First-principles data

1. rhombohedral Sr₂NBr (101̄4) on top of hexagonal LaSeF (101̄0): r²SCAN+rVV10 work of separation 0.743 J/m2, shortest nearest-neighbor distance across the interface 2.32 Å, dipole-induced potential shift at the interface -0.853 eV
2. orthorhombic BaTiO₃ (010)/cubic GaAs (110) heterojunction: r²SCAN+rVV10 with HSE06 band edges valence band offset E_v(BaTiO₃) − E_v(GaAs) -3.47 eV, conduction band offset E_c(BaTiO₃) − E_c(GaAs) -1.26 eV
3. P42/mnm MgF2(110) on Fd-3m Si(111), fit 3: r²SCAN+rVV10 with HSE06 band edges valence band offset E_v(MgF₂) − E_v(Si) -6.41 eV, conduction band offset E_c(MgF₂) − E_c(Si) 2.11 eV
4. Hg0.6875Mg0.3125Te/Cd0.25Mg0.75Te on CdTe(110): HSE06+SOC conduction band offset E_c(Cd₀.₂₅Mg₀.₇₅Te) − E_c(Hg₀.₆₈₇₅Mg₀.₃₁₂₅Te) 1.25 eV, valence band offset E_v(Hg₀.₆₈₇₅Mg₀.₃₁₂₅Te) − E_v(Cd₀.₂₅Mg₀.₇₅Te) 0.627 eV, calculated band gap E_g of Hg₀.₆₈₇₅Mg₀.₃₁₂₅Te 0.521 eV, calculated band gap E_g of Cd₀.₂₅Mg₀.₇₅Te 2.40 eV